First-principles data

| formula | system | functional | remark | κL at 300 K with 1 × 10¹⁷ defects/cm³ [W/(m·K)] | lattice thermal conductivity at 300 K for a defect concentration of 1 × 10¹⁸ cm⁻³ [W/(m·K)] | phonon contribution to the thermal conductivity at 300 K with 1 × 10¹⁹ defects per cm³ [W/(m·K)] | 300 K lattice thermal conductivity at a defect density of 1E20 cm-3 [W/(m·K)] |
|---|---|---|---|---|---|---|---|
| 3C-silicon carbide | substitutional calcium on the carbon site (Ca_C), +3 charge state, 1 unpaired spin, Ca displaced from the lattice site on relaxation, without phonon-carrier scattering | PBEsol (partly with r²SCAN force constants) + T-matrix and Boltzmann transport | the same calculation in r2SCAN missed its lab check on dopants that give free carriers; the defect's scattering is probably a little low; leaves out scattering by the defect's spin or reorientation; may not be converged in the phonon mesh; from a small supercell, whose images affect the defect strongly | 480 | 456 | 340 | 159 |